Calculated properties

| crystal | case | functional | mean atomic volume [Å3/atom] |
|---|---|---|---|
| 1T-niobium disulfide | ε_[0001] = -1%, uniaxial | rev-vdW-DF2 | 18.7 |